First-principles data

[PBEsol (partly with r2SCAN force constants) + T-matrix and Boltzmann transport] IGZO (ZnInGaO4) (No. 160), substitutional strontium on the zinc site (Sr_Zn), ordered model, neutral, 1e20 defects/cm³ (remark: the same calculation in r2SCAN missed its lab check; the real, disordered material conducts heat much less well): mean phonon relaxation rate due to defect scattering at 0.5 THz = 0.18 ns⁻¹, mean phonon relaxation rate due to defect scattering at 1 THz = 4.5 ns⁻¹, mean phonon relaxation rate due to defect scattering at 1.5 THz = 66 ns⁻¹, mean phonon relaxation rate due to defect scattering at 2 THz = 170 ns⁻¹, mean phonon relaxation rate due to defect scattering at 3 THz = 69 ns⁻¹, mean phonon relaxation rate due to defect scattering at 4 THz = 40 ns⁻¹